DFT results

water-solvated GeH2(OH)-TeGeH3, starting species, no attack yet on the dash-marked bond by ωB97M-V/SMD//B3LYP-D4 -> Ge-Te WBO (bond to leaving group) 1.01, IAO charge on the central Ge atom 0.75 e, intrinsic atomic orbital (IAO) charge of the departing tellurium -0.18 e, HOMO energy level (E_HOMO) -8.332 eV, LUMO energy level (E_LUMO, potentially a diffuse state) 0.651 eV
transition state in the aqueous cleavage of the Ge-Te bond of GeH2(OH)-TeGeH3 (a cluster model of GeTe) by OH⁻, 3 further explicit waters, etchant at 1 mol/L, direct path with no adduct; at this point: Ge-O forms and Ge-Te breaks by ωB97M-V/SMD//B3LYP-D4 -> Ge-Te WBO (bond to leaving group) 0.90, IAO charge on the central Ge atom 0.78 e, intrinsic atomic orbital (IAO) charge of the departing tellurium -0.28 e, Wiberg bond order of the Ge–O bond being formed 0.13
intermediate in the aqueous oxidation of the Ge-Te bond of GeH2(OH)-TeGeH3 (a cluster model of GeTe) by Br2, 3 further explicit waters, etchant at 1 mol/L, multistep oxidation; at this point: with the bond whole by ωB97M-V/SMD//B3LYP-D4 -> Ge-Te WBO (bond to leaving group) 0.81, IAO charge on the central Ge atom 0.85 e, intrinsic atomic orbital (IAO) charge of the departing tellurium 0.51 e
transition state in the aqueous cleavage of the Ge-Te bond of GeH2(OH)-TeGeH3 (a cluster model of GeTe) by HBr, 3 further explicit waters, etchant at 1 mol/L, its parts already together, direct path with no adduct; at this point: Ge-Br forms and Ge-Te breaks by ωB97M-V/SMD//B3LYP-D4 (remark: the vibrations don't confirm a saddle) -> Ge-Te WBO (bond to leaving group) 0.26, IAO charge on the central Ge atom 0.87 e, intrinsic atomic orbital (IAO) charge of the departing tellurium -0.68 e, Wiberg bond order of the Ge–Br bond being formed 0.75